YNi<sub>9</sub>Ga<sub>4</sub> (#140) was studied in PBE, where its V/N equals 13.2 Å3/atom.

Within PBEsol, cesium hexafluoroarsenate (CsAsF<sub>6</sub>) (#148) is found to have an electron effective mass of 0.93 m₀.